## excess B atom in non-crystalline Ta75Si25, geometry-optimized from the largest cavities, site average
r²SCAN results
remark: a learned potential made the glass
Bader charge of B at its equilibrium site: -1.72 e
Bader volume of B at its equilibrium site: 11.8 Å3
magnetic moment on B at its relaxed site: 0 μ_B
relaxed NN distance around B: 2.13 Å

## hexagonal boron nitride, Si-O pair (Si_B–O_N), at the measured lattice, charge 0, atom: B with 2 N at 1.42 to 1.44 Å and 1 O at 1.44 Å, 1.4 Å from the defect
r²SCAN results
B Bader charge q (ground state): 2.26 e
B Bader charge variation ΔQ with respect to the perfect lattice: 0.04 e

## 4H-SiC (space group P63mc), B on Si's site next to Be on Si's site, 4H polytype, charge -1, on the Si site with 4 C at 1.89 to 1.90 Å, atom: B with 4 C at 1.61 to 1.96 Å, part of the defect
r²SCAN results
B Bader charge q (ground state): 1.70 e

## tetragonal niobium trialuminide (space group No. 139), one B atom captured by the Al monovacancy, most stable Al vacancy site, B with 4 Nb and 8 Al neighbors
r²SCAN results
Bader charge on B: -0.98 e
B Bader volume: 14.3 Å3

## adsorbate-free Ta(110), B atom (in BCl; bonded to Cl, and to 4 Ta of the surface) of reacted BCl3 (split into BCl (on Ta) and 2 × Cl (on Ta)), surface coverage 0.81 nm⁻²
r²SCAN on r²SCAN+rVV10 geometries results
remark: other products may be lower
ground-state QTAIM charge of B: -0.13 e
atoms-in-molecules (AIM) charge on B with the core vacancy present and its charge counted: -0.92 e
Bader electrons gained by the adsorbate upon core-hole creation (overestimates the charge transfer): 1.35

## one boron atom introduced into the amorphous Ru50Ta50 structure, in one cell, at the most stable site, with nearby atoms Ru 2.11, Ru 2.14, Ru 2.19, Ru 2.31, Ta 2.37, Ta 2.46, Ta 2.55, Ta 2.80 Å away
r²SCAN results
remark: a learned potential made the glass
B Bader charge: -0.59 e
approximate partial volume of B: 5.4 Å3
displacement of the most displaced host atom (Ru): 0.47 Å